monoclinic Y4SbAsSe2 (space group P2/m, #10), Ge substitutional on As (GeAs), on 1 of 4 sublattice sites by GGA-PBEsol => energy of substitution 1.04 eV
monoclinic intermetallic La3FeAu (010) surface (space group C2/m, #12), 3.8 Å thick film by r²SCAN => density of electronic states g(E) within roughly 0.2 eV on either side of the Fermi level 0.783 states/eV per atom, spin polarization ratio near the Fermi energy 0.58 %, largest local magnetic moment (spin contribution) 0.134 μ_B